Task: estimate the Boltzmann equation in PET-MAD, on a structure that the potential relaxed and DFT didn't result for tetragonal KSb (space group I4/mmm, #139) (temperature: 300).
Answer: average lattice thermal conductivity at 300 K from the Boltzmann transport equation with a machine-learned potential 1.32 W m⁻¹ K⁻¹, maximum directional lattice thermal conductivity κ_lat at T = 300 K (BTE with MLIP force constants) 1.42 W m⁻¹ K⁻¹, phonon thermal conductivity κ_ph in the direction where it is lowest, from the Boltzmann equation with an ML potential at 300 K 1.27 W m⁻¹ K⁻¹, ratio of largest to smallest principal lattice thermal conductivity at 300 K from the phonon Boltzmann equation with a machine-learnt potential 1.12, directionally averaged lattice thermal conductivity κ_L of the isotopically pure crystal at 300 K from the phonon BTE with an ML potential 1.33 W m⁻¹ K⁻¹ and average phonon linewidth-to-frequency ratio at 300 K from the Boltzmann transport equation with a machine-learned interatomic potential 2.7 %

Task: estimate the Boltzmann equation in PET-MAD, on a structure that the potential relaxed and DFT didn't result for rhombohedral potassium lanthanum sulfide (space group R-3m, #166) (temperature: 300).
Answer: average lattice thermal conductivity at 300 K from the Boltzmann transport equation with a machine-learned potential 3.57 W m⁻¹ K⁻¹, maximum directional lattice thermal conductivity κ_lat at T = 300 K (BTE with MLIP force constants) 4.26 W m⁻¹ K⁻¹, phonon thermal conductivity κ_ph in the direction where it is lowest, from the Boltzmann equation with an ML potential at 300 K 2.20 W m⁻¹ K⁻¹, ratio of largest to smallest principal lattice thermal conductivity at 300 K from the phonon Boltzmann equation with a machine-learnt potential 1.94, directionally averaged lattice thermal conductivity κ_L of the isotopically pure crystal at 300 K from the phonon BTE with an ML potential 3.59 W m⁻¹ K⁻¹ and average phonon linewidth-to-frequency ratio at 300 K from the Boltzmann transport equation with a machine-learned interatomic potential 1.9 %

Q: What does Boltzmann equation in PET-MAD, on a structure that the potential relaxed and DFT didn't give for monoclinic Sr2CSO6 (space group Pm, #6) (temperature: 300)?
A: The average lattice thermal conductivity at 300 K from the Boltzmann transport equation with a machine-learned potential is 1.65 W m⁻¹ K⁻¹, the maximum directional lattice thermal conductivity κ_lat at T = 300 K (BTE with MLIP force constants) is 2.08 W m⁻¹ K⁻¹, the phonon thermal conductivity κ_ph in the direction where it is lowest, from the Boltzmann equation with an ML potential at 300 K is 1.22 W m⁻¹ K⁻¹, the ratio of largest to smallest principal lattice thermal conductivity at 300 K from the phonon Boltzmann equation with a machine-learnt potential is 1.71, the directionally averaged lattice thermal conductivity κ_L of the isotopically pure crystal at 300 K from the phonon BTE with an ML potential is 1.67 W m⁻¹ K⁻¹ and the average phonon linewidth-to-frequency ratio at 300 K from the Boltzmann transport equation with a machine-learned interatomic potential is 5.1 %.

Q: What does Boltzmann equation in PET-MAD (on a structure that the potential relaxed and DFT didn't) give for orthorhombic osmium ditelluride (space group Pnnm, #58) (temperature: 300, grain: 50)?
A: The average lattice thermal conductivity at 300 K from the Boltzmann transport equation with a machine-learned potential is 24.50 W m⁻¹ K⁻¹, the maximum directional lattice thermal conductivity κ_lat at T = 300 K (BTE with MLIP force constants) is 28.80 W m⁻¹ K⁻¹, the phonon thermal conductivity κ_ph in the direction where it is lowest, from the Boltzmann equation with an ML potential at 300 K is 21.8 W m⁻¹ K⁻¹, the ratio of largest to smallest principal lattice thermal conductivity at 300 K from the phonon Boltzmann equation with a machine-learnt potential is 1.32, the directionally averaged lattice thermal conductivity κ_L of the isotopically pure crystal at 300 K from the phonon BTE with an ML potential is 26.80 W m⁻¹ K⁻¹ and the average phonon linewidth-to-frequency ratio at 300 K from the Boltzmann transport equation with a machine-learned interatomic potential is 0.2 %.